Relaxed structures from a DFT study of these cases:
- a Si dangling bond (backed by two Si and one Ge, a centre of the Pb family) with P in place of the Si near the interface of SiO2 on Si0.75Ge0.25(001) strained to Si
- a Si dangling bond (backed by two Si and one Ge, a centre of the Pb family) near the interface of SiO2 on Si0.75Ge0.25(001) strained to Si

They can include metastable forms and reference structures, such as a clean host or a free molecule. Learned potentials proposed many of the starting structures, and made any amorphous part.

A periodic cell (Ge20H5O69PSi112, charge -2), relaxed in r2SCAN:
207
Lattice="10.8886 0 0 0 10.8886 0 0.5327 0.1803 30.2467" pbc="T T T"
O 2.833 8.219 0.127
O 8.347 2.73 0.238
Si 1.678 7.132 0.613
Si 1.316 1.319 0.735
Si 4.424 4.137 0.664
Si 3.95 9.332 0.65
Si 7.274 1.593 0.789
Si 7.488 7.407 0.798
Si 9.168 9.129 0.772
Si 9.454 3.795 0.861
Si 2.831 5.437 1.858
Si 2.846 0.051 1.985
Si 8.348 5.538 1.992
Si 0.115 8.226 1.988
Si 5.597 8.227 1.956
Si 5.705 2.794 2.075
Si 8.312 10.868 2.112
Si 0.061 2.625 2.191
Si 4.234 1.425 3.335
Si 1.53 4.081 3.325
Si 4.221 6.804 3.273
Si 7.03 4.168 3.422
Si 9.724 6.827 3.395
Si 1.499 9.565 3.366
Si 6.878 9.563 3.424
Si 9.625 1.302 3.541
Si 2.899 2.775 4.711
Si 2.894 8.184 4.665
Si 8.321 8.201 4.708
Si 8.327 2.774 4.796
Ge 0.154 5.41 4.769
Ge 5.547 5.46 4.756
Ge 5.52 10.914 4.798
Ge 0.139 10.833 4.854
Ge 1.561 6.839 6.145
Ge 1.549 1.411 6.167
Ge 6.949 1.418 6.193
Si 4.208 4.084 6.17
Si 9.679 4.062 6.204
Ge 6.975 6.858 6.163
Si 4.173 9.502 6.162
Si 9.626 9.479 6.201
Si 8.319 5.425 7.534
Si 5.557 8.196 7.544
Si 11.011 8.152 7.534
Si 2.862 10.867 7.543
Si 0.138 2.726 7.571
Si 5.553 2.759 7.559
Si 2.886 5.436 7.552
Si 8.308 10.877 7.552
Si 4.197 1.381 8.883
Si 9.647 1.37 8.919
Si 1.534 4.061 8.907
Si 6.968 4.074 8.903
Si 4.216 6.83 8.917
Si 9.662 6.796 8.89
Si 1.497 9.503 8.889
Si 6.943 9.527 8.91
Si 8.316 8.154 10.234
Si 2.891 2.727 10.284
Si 8.31 2.736 10.289
Ge 5.574 5.415 10.294
Ge 11.01 5.393 10.275
Si 2.861 8.192 10.273
Ge 10.992 10.837 10.295
Ge 5.532 10.896 10.276
Ge 1.535 1.353 11.688
Ge 6.908 1.406 11.715
Si 4.226 4.045 11.717
Si 9.662 4.047 11.708
Ge 1.531 6.783 11.686
Ge 6.988 6.815 11.702
Si 9.611 9.452 11.677
Si 4.168 9.553 11.691
Si 11.033 2.703 13.05
Si 10.959 8.09 13.035
Si 5.555 8.212 12.993
Si 8.23 10.797 12.996
Si 2.917 5.409 13.08
Si 8.343 5.404 13.098
Si 2.86 10.876 13.138
Si 5.533 2.753 13.178
Si 9.612 1.262 14.255
Si 1.559 4.033 14.41
Si 4.276 6.872 14.382
Si 1.46 9.401 14.358
Si 6.88 9.495 14.431
Si 6.987 4.104 14.504
Si 9.65 6.782 14.499
Si 4.171 1.393 14.57
Si 10.902 10.725 15.586
Si 8.37 2.613 15.707
Ge 11.104 5.403 15.819
Ge 5.773 5.709 15.838
Si 2.895 8.181 15.768
Si 8.275 8.198 15.802
Si 3.021 2.95 15.944
Ge 5.538 10.853 15.921
O 1.065 0.868 16.317
Si 10.075 3.604 16.987
Si 4.207 4.578 17.075
Si 1.839 6.572 17.138
Si 9.418 9.738 17.091
Si 7.28 1.123 17.167
P 3.854 9.694 17.166
Si 0.811 1.997 17.444
O 2.317 2.613 17.459
Ge 6.908 7.182 17.493
O 3.033 5.577 17.67
O 8.361 10.875 17.671
O 5.012 3.949 18.353
H 9.646 3.959 18.354
O 10.005 8.963 18.425
O 6.818 1.994 18.479
O 1.115 7.189 18.468
Si 5.277 8.605 18.494
O 11.21 1.213 18.78
Si 6.323 3.4 19.105
O 7.538 4.483 19.159
O 9.583 6.415 19.178
Si 10.633 7.663 19.166
Si 7.997 6.043 19.369
O 5.885 9.877 19.373
O 4.625 7.61 19.65
Si 10.918 1.236 20.355
O 5.85 3.123 20.616
O 9.325 1.181 20.712
O 11.024 8.127 20.674
O 0.661 2.598 20.928
Si 5.617 10.417 20.879
O 4.637 0.806 20.992
O 7.779 6.339 20.976
O 0.69 10.775 20.983
O 3.254 2.986 21.244
Si 4.513 7.692 21.267
Si 4.713 2.355 21.456
O 7.026 10.876 21.502
O 1.58 4.971 21.638
Si 10.918 9.435 21.614
O 3.005 7.283 21.69
O 4.913 9.205 21.709
Si 8.571 0.252 21.815
Si 1.779 3.353 21.803
O 9.338 9.716 21.868
O 5.49 6.674 22.054
Si 6.977 6.134 22.371
Si 2.321 6.091 22.54
O 6.946 4.579 22.85
O 5.202 2.527 22.996
O 0.771 9.17 23.02
O 8.686 0.975 23.25
O 1.536 2.84 23.314
O 3.478 5.286 23.339
O 7.597 6.991 23.607
O 1.328 6.699 23.654
Si 6.187 3.519 23.822
H 1.974 3.268 24.057
Si 0.62 8.053 24.175
O 9.96 7.726 24.396
Si 8.086 1.237 24.719
O 7.208 2.598 24.668
O 5.32 4.37 24.891
Si 3.914 5.152 24.882
Si 8.53 7.236 24.913
O 7.182 10.84 25.16
O 2.732 4.256 25.545
O 4.064 6.611 25.542
O 1.267 8.579 25.541
O 9.341 1.479 25.709
O 8.7 5.842 25.735
O 7.952 8.404 25.887
O 5.436 8.869 25.969
H 2.772 10.561 25.982
Si 6.883 9.595 26.17
O 0.764 2.731 26.396
Si 2.098 9.435 26.64
Si 4.539 7.693 26.657
Si 10.155 2.269 26.862
Si 2.04 3.609 26.862
O 9.342 3.64 27.186
Si 8.97 5.224 27.216
O 3.221 8.418 27.258
O 3.138 2.661 27.565
O 5.305 4.188 27.649
O 6.941 10.222 27.663
O 1.639 4.822 27.833
O 5.393 6.864 27.762
O 1.083 10.008 27.754
O 10.2 6.056 27.892
O 5.382 1.476 27.972
O 10.332 1.216 28.079
O 7.607 5.409 28.053
Si 4.587 2.855 28.261
Si 6.026 5.481 28.346
Si 6.165 0.27 28.747
Si 0.58 5.574 28.803
Si 11.032 10.816 28.805
O 9.943 9.793 29.429
O 1.382 6.778 29.516
O 5.113 10.224 29.542
H 7.731 7.341 29.609
O 7.231 0.983 29.712
O 4.447 3.154 29.841
O 10.896 4.496 29.843
O 5.774 5.396 29.942
H 2.381 2.473 30.023
O 1.011 0.421 30.059

A periodic cell (Ge20H5O69PSi112, charge -1, net moment 1 μB), relaxed in r2SCAN:
207
Lattice="10.8886 0 0 0 10.8886 0 0.5327 0.1803 30.2467" pbc="T T T"
O 2.825 8.208 0.139
O 8.338 2.721 0.246
Si 1.666 7.118 0.604
Si 3.944 9.326 0.64
Si 1.3 1.303 0.723
Si 4.415 4.131 0.65
Si 7.262 1.582 0.779
Si 9.449 3.791 0.848
Si 7.474 7.395 0.782
Si 9.158 9.121 0.761
Si 2.824 5.43 1.854
Si 2.837 0.046 1.979
Si 8.338 5.534 1.984
Si 0.108 8.217 1.979
Si 5.591 8.218 1.952
Si 5.694 2.785 2.066
Si 8.303 10.862 2.107
Si 0.057 2.622 2.185
Si 4.226 1.415 3.332
Si 1.52 4.078 3.325
Si 4.216 6.792 3.269
Si 7.018 4.16 3.413
Si 9.716 6.818 3.389
Si 1.489 9.56 3.359
Si 6.869 9.558 3.42
Si 9.623 1.293 3.532
Si 2.891 2.769 4.713
Si 2.888 8.18 4.664
Si 8.313 8.196 4.712
Si 8.323 2.767 4.791
Ge 0.152 5.412 4.769
Ge 5.544 5.455 4.753
Ge 0.135 10.829 4.85
Ge 5.517 10.914 4.797
Ge 1.555 6.837 6.142
Ge 1.54 1.404 6.163
Ge 6.946 1.414 6.188
Si 4.204 4.081 6.167
Si 9.676 4.061 6.196
Ge 6.966 6.849 6.158
Si 4.17 9.501 6.157
Si 9.623 9.478 6.199
Si 8.317 5.427 7.532
Si 5.557 8.194 7.542
Si 11.014 8.153 7.536
Si 2.859 10.87 7.542
Si 0.138 2.726 7.569
Si 5.556 2.758 7.558
Si 2.884 5.441 7.551
Si 8.306 10.881 7.553
Si 4.197 1.381 8.883
Si 9.649 1.368 8.923
Si 1.532 4.064 8.907
Si 6.966 4.077 8.906
Si 4.218 6.828 8.919
Si 9.664 6.793 8.891
Si 1.494 9.507 8.894
Si 6.94 9.528 8.91
Si 8.318 8.157 10.237
Si 2.895 2.732 10.286
Si 8.312 2.739 10.296
Ge 5.581 5.423 10.3
Ge 11.014 5.397 10.279
Si 2.863 8.194 10.28
Ge 11.001 10.847 10.303
Ge 5.535 10.901 10.277
Ge 1.542 1.359 11.691
Ge 6.907 1.407 11.714
Si 4.231 4.053 11.718
Si 9.668 4.052 11.712
Ge 1.53 6.785 11.687
Ge 6.994 6.818 11.705
Si 9.617 9.459 11.676
Si 4.176 9.556 11.694
Si 10.968 8.096 13.041
Si 5.567 8.218 13
Si 8.233 10.808 13
Si 11.045 2.708 13.057
Si 2.922 5.421 13.085
Si 8.35 5.414 13.105
Si 2.867 10.886 13.144
Si 5.546 2.76 13.182
Si 9.62 1.269 14.26
Si 1.566 4.043 14.418
Si 4.287 6.877 14.389
Si 1.467 9.409 14.363
Si 6.889 9.503 14.439
Si 6.995 4.113 14.512
Si 9.661 6.786 14.509
Si 4.183 1.396 14.578
Si 10.915 10.736 15.596
Si 8.381 2.623 15.714
Ge 11.116 5.412 15.831
Ge 5.785 5.718 15.847
Si 2.906 8.19 15.773
Si 8.284 8.204 15.814
Ge 5.553 10.862 15.93
Si 3.03 2.956 15.955
O 1.077 0.888 16.31
Si 10.087 3.612 16.996
Si 4.219 4.584 17.084
Si 1.852 6.583 17.148
Si 9.432 9.745 17.101
Si 7.293 1.131 17.176
P 3.866 9.705 17.163
Si 0.821 2.001 17.455
O 2.326 2.62 17.464
Ge 6.918 7.189 17.503
O 3.045 5.585 17.671
O 8.375 10.883 17.672
O 5.026 3.955 18.355
H 9.652 3.973 18.358
O 10.019 8.968 18.429
O 6.828 2.002 18.481
O 1.126 7.199 18.473
Si 5.283 8.614 18.501
O 11.215 1.203 18.776
Si 6.334 3.406 19.115
O 7.549 4.489 19.156
O 9.594 6.422 19.177
Si 10.645 7.67 19.177
Si 8.011 6.046 19.379
O 5.889 9.887 19.371
O 4.626 7.617 19.645
Si 10.925 1.237 20.357
O 5.858 3.127 20.621
O 9.332 1.183 20.711
O 11.033 8.133 20.682
O 0.67 2.605 20.908
Si 5.621 10.423 20.882
O 4.642 0.812 20.991
O 7.788 6.341 20.98
O 0.698 10.779 20.989
O 3.26 2.995 21.234
Si 4.515 7.695 21.266
Si 4.716 2.361 21.458
O 7.033 10.88 21.499
O 1.583 4.977 21.63
Si 10.925 9.442 21.625
O 3.007 7.287 21.686
O 4.919 9.208 21.705
Si 8.576 0.257 21.817
Si 1.783 3.359 21.792
O 9.344 9.722 21.87
O 5.493 6.672 22.042
Si 6.978 6.135 22.373
Si 2.323 6.094 22.536
O 6.948 4.58 22.851
O 5.2 2.532 22.998
O 0.772 9.175 23.032
O 8.686 0.981 23.25
O 1.537 2.838 23.299
O 3.48 5.288 23.334
O 7.592 6.995 23.608
O 1.332 6.701 23.653
Si 6.188 3.522 23.825
H 1.973 3.265 24.044
Si 0.619 8.05 24.179
O 9.96 7.717 24.396
Si 8.079 1.236 24.717
O 7.205 2.598 24.672
O 5.321 4.376 24.893
Si 3.91 5.15 24.878
Si 8.528 7.234 24.912
O 7.174 10.836 25.152
O 2.73 4.246 25.536
O 4.049 6.606 25.547
O 1.26 8.567 25.552
O 9.33 1.467 25.716
O 8.689 5.838 25.735
O 7.953 8.402 25.887
O 5.432 8.861 25.961
H 2.757 10.561 25.985
Si 6.878 9.59 26.158
O 0.755 2.723 26.391
Si 2.093 9.43 26.642
Si 4.533 7.69 26.654
Si 2.033 3.601 26.849
Si 10.148 2.263 26.859
O 9.338 3.635 27.19
Si 8.96 5.217 27.212
O 3.222 8.421 27.265
O 3.125 2.654 27.564
O 5.294 4.183 27.651
O 6.932 10.215 27.656
O 1.632 4.816 27.822
O 5.387 6.862 27.763
O 1.081 9.999 27.766
O 10.187 6.051 27.896
O 5.372 1.472 27.973
O 10.33 1.213 28.085
O 7.6 5.399 28.057
Si 4.574 2.85 28.255
Si 6.018 5.477 28.339
Si 6.157 0.262 28.735
Si 0.573 5.564 28.789
Si 11.019 10.806 28.801
O 9.924 9.782 29.422
O 1.373 6.767 29.512
O 5.107 10.216 29.539
H 7.722 7.336 29.593
O 7.224 0.968 29.709
O 4.431 3.148 29.838
O 10.898 4.487 29.84
O 5.765 5.393 29.94
H 2.367 2.444 30.001
O 0.978 0.397 30.08

A periodic cell (Ge20H5O69PSi112), relaxed in r2SCAN:
207
Lattice="10.8886 0 0 0 10.8886 0 0.5327 0.1803 30.2467" pbc="T T T"
O 2.817 8.198 0.15
O 8.33 2.712 0.253
Si 4.405 4.124 0.635
Si 1.656 7.106 0.593
Si 3.938 9.321 0.628
Si 1.283 1.289 0.709
Si 9.147 9.113 0.749
Si 7.25 1.57 0.767
Si 9.444 3.786 0.835
Si 7.46 7.383 0.765
Si 2.816 5.421 1.848
Si 5.586 8.208 1.944
Si 2.828 0.042 1.969
Si 8.327 5.529 1.973
Si 0.101 8.209 1.969
Si 5.684 2.776 2.055
Si 8.295 10.856 2.1
Si 0.053 2.618 2.178
Si 4.22 1.404 3.326
Si 1.51 4.075 3.324
Si 4.212 6.779 3.263
Si 1.479 9.555 3.349
Si 7.006 4.152 3.402
Si 9.709 6.809 3.381
Si 6.859 9.553 3.413
Si 9.623 1.283 3.521
Si 2.885 2.762 4.715
Ge 5.542 5.449 4.749
Si 2.882 8.175 4.662
Si 8.306 8.189 4.717
Si 8.321 2.758 4.786
Ge 0.15 5.414 4.768
Ge 0.133 10.825 4.845
Ge 5.516 10.913 4.795
Ge 1.55 6.834 6.139
Ge 1.532 1.395 6.159
Ge 6.943 1.408 6.183
Si 4.203 4.077 6.163
Si 9.675 4.059 6.189
Ge 6.957 6.839 6.153
Si 4.168 9.5 6.152
Si 9.623 9.477 6.197
Si 8.317 5.429 7.532
Si 5.56 8.192 7.542
Si 11.018 8.153 7.54
Si 2.857 10.873 7.543
Si 0.141 2.725 7.569
Si 5.561 2.756 7.559
Si 2.884 5.445 7.551
Si 8.306 10.884 7.555
Si 4.2 1.379 8.885
Si 9.653 1.365 8.929
Si 1.531 4.066 8.908
Si 6.964 4.08 8.911
Si 4.221 6.824 8.924
Si 9.669 6.789 8.893
Si 1.492 9.512 8.901
Si 6.938 9.53 8.911
Si 8.322 8.159 10.241
Si 2.9 2.736 10.289
Si 8.315 2.742 10.305
Ge 5.589 5.431 10.309
Ge 11.021 5.401 10.286
Si 2.867 8.196 10.289
Ge 5.541 10.905 10.282
Ge 11.01 10.856 10.313
Ge 1.551 1.365 11.698
Ge 6.908 1.409 11.717
Si 4.237 4.061 11.721
Si 9.675 4.057 11.718
Ge 1.532 6.788 11.692
Ge 7 6.822 11.71
Si 9.624 9.466 11.678
Si 4.185 9.56 11.698
Si 10.976 8.101 13.048
Si 5.579 8.224 13.009
Si 8.237 10.818 13.006
Si 11.056 2.714 13.067
Si 2.929 5.432 13.093
Si 8.358 5.423 13.114
Si 5.557 2.767 13.188
Si 2.876 10.894 13.152
Si 9.627 1.275 14.266
Si 1.574 4.052 14.429
Si 4.297 6.883 14.397
Si 1.475 9.416 14.371
Si 6.898 9.51 14.449
Si 7.004 4.121 14.522
Si 9.671 6.791 14.521
Si 4.195 1.401 14.588
Si 10.927 10.746 15.604
Si 8.392 2.631 15.723
Ge 11.127 5.421 15.843
Si 2.916 8.198 15.779
Si 8.294 8.211 15.824
Ge 5.796 5.727 15.856
Ge 5.565 10.87 15.94
Si 3.04 2.962 15.966
O 1.087 0.908 16.3
Si 10.098 3.619 17.007
Si 4.23 4.59 17.094
Si 9.445 9.753 17.112
Si 7.304 1.139 17.186
Si 1.863 6.593 17.159
P 3.875 9.715 17.163
Si 0.83 2.005 17.464
O 2.335 2.626 17.47
Ge 6.928 7.197 17.512
O 3.055 5.593 17.673
O 8.385 10.891 17.673
O 5.038 3.961 18.358
H 9.658 3.985 18.365
O 10.031 8.974 18.433
O 6.837 2.009 18.484
O 1.136 7.209 18.478
Si 5.289 8.623 18.508
O 11.216 1.191 18.77
Si 6.344 3.413 19.124
O 7.559 4.495 19.152
O 9.604 6.429 19.176
Si 10.655 7.676 19.188
Si 8.023 6.048 19.389
O 5.894 9.898 19.368
O 4.629 7.623 19.642
Si 10.931 1.238 20.356
O 5.868 3.133 20.627
O 9.338 1.189 20.709
O 11.04 8.138 20.69
O 0.68 2.614 20.882
Si 5.624 10.432 20.884
O 4.645 0.82 20.986
O 7.795 6.342 20.983
O 0.705 10.784 20.992
O 3.267 3.008 21.223
Si 4.517 7.7 21.266
Si 4.718 2.368 21.459
O 7.037 10.887 21.495
O 1.583 4.983 21.623
Si 10.93 9.45 21.633
O 3.01 7.292 21.682
O 4.922 9.214 21.7
Si 8.58 0.263 21.816
Si 1.787 3.365 21.779
O 9.347 9.728 21.869
O 5.497 6.677 22.036
Si 6.979 6.136 22.375
Si 2.324 6.098 22.532
O 6.947 4.583 22.855
O 5.197 2.536 23
O 0.771 9.181 23.041
O 8.686 0.986 23.249
O 1.534 2.833 23.28
O 3.481 5.29 23.329
O 7.593 6.998 23.607
O 1.337 6.705 23.651
Si 6.185 3.524 23.827
H 1.972 3.253 24.028
Si 0.62 8.049 24.182
O 9.963 7.71 24.403
Si 8.072 1.234 24.714
O 7.201 2.598 24.675
O 5.318 4.378 24.897
Si 3.905 5.147 24.873
Si 8.528 7.232 24.911
O 7.165 10.833 25.145
O 2.725 4.237 25.527
O 4.035 6.6 25.553
O 1.259 8.565 25.558
O 9.317 1.456 25.723
O 8.68 5.834 25.735
O 7.952 8.399 25.887
O 5.428 8.854 25.955
H 2.749 10.568 25.997
Si 6.873 9.584 26.146
O 0.746 2.714 26.385
Si 2.091 9.429 26.645
Si 4.526 7.687 26.651
Si 2.024 3.593 26.835
Si 10.14 2.256 26.856
O 9.333 3.629 27.196
Si 8.95 5.21 27.207
O 3.223 8.424 27.272
O 3.112 2.647 27.56
O 6.924 10.209 27.648
O 5.282 4.178 27.651
O 1.623 4.809 27.812
O 5.381 6.86 27.764
O 1.079 9.988 27.78
O 10.173 6.046 27.901
O 5.362 1.468 27.973
O 10.325 1.21 28.089
O 7.592 5.39 28.06
Si 4.561 2.844 28.246
Si 6.009 5.473 28.33
Si 6.149 0.254 28.72
Si 0.566 5.555 28.775
Si 11.005 10.796 28.796
O 9.905 9.77 29.416
O 1.365 6.757 29.507
O 5.102 10.209 29.534
H 7.713 7.329 29.576
O 7.216 0.955 29.704
O 4.413 3.14 29.835
O 10.899 4.479 29.838
O 5.756 5.388 29.937
H 2.351 2.416 29.975
O 0.943 0.376 30.1

A periodic cell (Ge20H5O69PSi112), relaxed in HSE06:
207
Lattice="10.8886 0 0 0 10.8886 0 0.5327 0.1803 30.2467" pbc="T T T"
O 2.829 8.193 0.175
O 8.331 2.715 0.28
Si 4.417 4.132 0.641
Si 1.669 7.099 0.611
Si 3.946 9.316 0.648
Si 1.293 1.281 0.72
Si 7.255 1.57 0.78
Si 7.475 7.384 0.791
Si 9.163 9.117 0.765
Si 9.447 3.785 0.856
Si 2.833 5.425 1.864
Si 2.827 0.031 1.985
Si 8.334 5.527 1.995
Si 0.11 8.203 1.981
Si 5.596 8.206 1.96
Si 5.686 2.774 2.061
Si 8.301 10.856 2.111
Si 0.062 2.612 2.185
Si 4.221 1.403 3.331
Si 1.521 4.071 3.327
Si 4.221 6.78 3.276
Si 7.009 4.148 3.411
Si 9.716 6.808 3.392
Si 1.484 9.547 3.362
Si 6.868 9.552 3.421
Si 9.628 1.283 3.528
Si 2.891 2.76 4.72
Si 2.89 8.172 4.67
Si 8.313 8.189 4.721
Si 8.326 2.758 4.79
Ge 0.16 5.41 4.77
Ge 5.548 5.447 4.757
Ge 5.52 10.913 4.797
Ge 0.137 10.821 4.851
Ge 1.557 6.831 6.143
Ge 1.536 1.394 6.161
Ge 6.947 1.407 6.185
Si 4.206 4.075 6.167
Si 9.68 4.058 6.189
Ge 6.963 6.838 6.157
Si 4.174 9.499 6.155
Si 9.626 9.475 6.202
Si 8.324 5.427 7.531
Si 0.134 8.152 7.539
Si 5.565 8.192 7.542
Si 2.863 10.872 7.543
Si 0.144 2.725 7.568
Si 5.565 2.756 7.557
Si 2.889 5.442 7.553
Si 8.31 10.883 7.555
Si 4.204 1.379 8.879
Si 9.655 1.366 8.924
Si 1.535 4.065 8.904
Si 6.97 4.078 8.905
Si 4.224 6.826 8.92
Si 9.673 6.789 8.888
Si 1.496 9.51 8.895
Si 6.942 9.53 8.908
Si 8.327 8.159 10.232
Si 2.904 2.736 10.28
Si 8.318 2.741 10.298
Ge 5.594 5.43 10.299
Ge 11.025 5.403 10.279
Si 2.869 8.196 10.282
Ge 5.545 10.906 10.276
Ge 11.013 10.855 10.303
Ge 1.554 1.364 11.686
Ge 6.911 1.41 11.712
Si 4.24 4.06 11.709
Si 9.676 4.058 11.706
Ge 1.535 6.789 11.687
Ge 7.003 6.823 11.699
Si 9.627 9.465 11.667
Si 4.184 9.562 11.687
Si 11.057 2.715 13.048
Si 10.978 8.107 13.039
Si 5.577 8.225 12.992
Si 8.242 10.813 12.995
Si 2.935 5.431 13.079
Si 8.36 5.422 13.098
Si 2.878 10.894 13.14
Si 5.555 2.767 13.178
Si 9.634 1.276 14.247
Si 1.575 4.05 14.405
Si 4.298 6.884 14.38
Si 1.479 9.42 14.361
Si 6.894 9.508 14.43
Si 7.003 4.122 14.501
Si 9.667 6.794 14.5
Si 4.192 1.4 14.575
Si 10.925 10.748 15.589
Si 8.392 2.63 15.691
Ge 11.129 5.423 15.807
Ge 5.798 5.731 15.837
Si 2.922 8.199 15.763
Si 8.281 8.204 15.803
Si 3.031 2.961 15.946
Ge 5.562 10.863 15.921
O 1.075 0.893 16.316
Si 10.093 3.625 16.966
Si 4.225 4.59 17.067
Si 1.861 6.591 17.132
P 3.883 9.711 17.147
Si 9.433 9.748 17.078
Si 7.304 1.142 17.155
O 2.324 2.631 17.444
Si 0.82 2.015 17.451
Ge 6.925 7.193 17.503
O 3.052 5.594 17.643
O 8.383 10.892 17.636
O 5.043 3.966 18.325
H 9.64 4.007 18.315
O 6.838 2.021 18.446
O 1.123 7.204 18.443
O 10.023 8.963 18.388
Si 5.289 8.624 18.505
O 11.202 1.244 18.776
Si 6.34 3.414 19.098
O 7.555 4.495 19.141
O 9.599 6.435 19.17
Si 10.65 7.68 19.158
Si 8.024 6.043 19.382
O 5.886 9.901 19.361
O 4.639 7.628 19.645
Si 10.924 1.264 20.361
O 5.852 3.129 20.594
O 11.046 8.163 20.647
O 9.336 1.21 20.724
O 0.673 2.629 20.906
Si 5.623 10.436 20.875
O 4.644 0.82 20.976
O 7.797 6.33 20.976
O 0.7 10.802 20.971
O 3.261 3.004 21.225
Si 4.53 7.708 21.268
Si 4.714 2.367 21.442
O 7.038 10.89 21.477
O 1.594 4.988 21.64
Si 10.928 9.463 21.599
O 3.028 7.289 21.682
O 4.923 9.223 21.696
Si 8.578 0.264 21.809
Si 1.79 3.372 21.792
O 9.347 9.732 21.834
O 5.52 6.702 22.044
Si 6.994 6.14 22.375
Si 2.333 6.109 22.539
O 6.937 4.591 22.855
O 5.205 2.537 22.975
O 0.763 9.191 23.008
O 8.68 0.954 23.256
O 1.547 2.839 23.292
O 3.483 5.306 23.345
O 1.341 6.731 23.642
O 7.633 6.988 23.602
Si 6.181 3.52 23.815
H 1.97 3.266 24.042
Si 0.631 8.079 24.166
O 9.981 7.741 24.421
Si 8.071 1.232 24.714
O 7.2 2.592 24.652
O 5.306 4.351 24.892
Si 3.908 5.143 24.882
Si 8.548 7.244 24.914
O 7.165 10.843 25.17
O 2.72 4.248 25.539
O 1.29 8.618 25.52
O 4.061 6.589 25.566
O 9.319 1.476 25.713
O 8.712 5.855 25.747
O 7.95 8.408 25.879
O 5.433 8.851 25.974
H 2.783 10.594 26.039
Si 6.873 9.588 26.16
O 0.755 2.711 26.397
Si 2.106 9.443 26.645
Si 4.532 7.681 26.661
Si 2.028 3.595 26.846
Si 10.144 2.258 26.853
O 9.347 3.636 27.194
Si 8.966 5.217 27.213
O 3.22 8.415 27.263
O 3.126 2.659 27.565
O 5.308 4.172 27.662
O 6.918 10.208 27.663
O 1.62 4.797 27.83
O 5.379 6.854 27.779
O 1.076 9.981 27.773
O 10.183 6.042 27.923
O 5.36 1.467 28.002
O 10.322 1.198 28.073
O 7.602 5.402 28.054
Si 4.57 2.851 28.258
Si 6.022 5.472 28.337
Si 6.153 0.254 28.74
Si 0.573 5.549 28.797
Si 11.011 10.796 28.791
O 9.924 9.773 29.435
O 1.382 6.74 29.531
H 7.733 7.32 29.605
O 5.114 10.212 29.564
O 7.221 0.956 29.719
O 4.41 3.162 29.84
O 10.9 4.484 29.863
O 5.777 5.385 29.943
H 2.395 2.412 30.014
O 0.959 0.394 30.078
